First-principles data

Cu$_2$CmO$_4$ in No. 88 by r²SCAN+U => n(Cu 3d) per atom summed over filled states 9.2, Cu 3d-band center vs. VBM (occupied states) -4.15 eV, Cm 6d orbital occupancy per atom 1.2, centroid of the occupied Cm 6d PDOS (VBM set to zero) -3.51 eV, Cm 5f orbital occupancy per atom 7.1, centroid of the occupied Cm 5f PDOS (VBM set to zero) -0.83 eV
K$_3$Tl$_2$AgI$_6$ in No. 12 by r²SCAN+rVV10 => formation energy per atom -1.09 eV atom⁻¹
aluminium oxide (Al$_2$O$_3$) in No. 11 by HSE06 => calculated minimum direct energy gap 5.70 eV, calculated E$_g$^SOC 5.65 eV; vs experimental value: Al2O3 (α (sapphire), R-3c): band gap = 8.8 eV; Al2O3 (α, R-3c): band gap = 8.8 eV (300 K)
Eu$_3$Co$_2$In$_{15}$ in No. 127 by r2SCAN => calculated energy gap 0.00 eV
Rb$_2$AgLuF$_6$ in No. 87 by r2SCAN => dE_g/dP -24.4 meV/GPa, calculated volume deformation potential of the band gap a$_V$ 1.08 eV, calculated dE_g^dir/d ln V 0.82 eV, bulk modulus B 44.3 GPa
AgPb2US5 in #36 by r²SCAN+rVV10 shifted to the HSE06 gap => long-wavelength refractive index 2.94, clamped-ion dielectric permittivity ε(∞) 8.63, index of refraction n for 589 nm light 3.40, static electronic birefringence 0.288, refractive-index anisotropy at 589 nm 0.480, threshold energy for direct absorption of 1 per micrometer 1.85 eV
KGdCl4 in P-1 by r²SCAN+rVV10 => average volume per atom 27.3 Å³ per atom
BiIn$_4$SnSe$_8$ in No. 160 by r²SCAN+rVV10 => EFG tensor eigenvalue V$_{zz}$ for Bi -6.88 ×10²¹ V/m², Bi-site field-gradient asymmetry parameter 0.00, modulus of the bismuth nuclear quadrupole coupling e²Qq/h 70.2 MHz, highest nuclear quadrupole resonance frequency of bismuth 11.7 MHz, EFG tensor eigenvalue V$_{zz}$ for Sn -1.38 ×10²¹ V/m², Sn-site field-gradient asymmetry parameter 0.00
Ba$_2$Au$_4$Ge$_3$Si in No. 115 by r2SCAN => imaginary part of the interband dielectric function at 0.5 eV 63, imaginary part of the interband dielectric function at 0.75 eV 34, imaginary part of the interband dielectric function at 1 eV 22, imaginary part of the interband dielectric function at 1.25 eV 18, imaginary part of the interband dielectric function at 1.5 eV 18, imaginary part of the interband dielectric function at 2 eV 12
GdCrO3 in Pnma by r²SCAN+U => average volume of gadolinium atoms by Bader partitioning 13.8 Å³, average volume of chromium atoms by Bader partitioning 7.4 Å³, average volume of oxygen atoms by Bader partitioning 11.6 Å³
Sc4Pd2Ga5 in P2/m by r2SCAN => imaginary part of the interband dielectric function at 3 eV 13, imaginary part of the interband dielectric function at 5 eV 9.2
PdZn2Al in P63/mmc by r2SCAN => EFG tensor eigenvalue V$_{zz}$ for Pd -4.33 ×10²¹ V/m², Pd-site field-gradient asymmetry parameter 0.00, modulus of the palladium nuclear quadrupole coupling e²Qq/h 69.1 MHz, highest nuclear quadrupole resonance frequency of palladium 20.7 MHz, EFG tensor eigenvalue V$_{zz}$ for Zn -2.77 ×10²¹ V/m², Zn-site field-gradient asymmetry parameter 0.00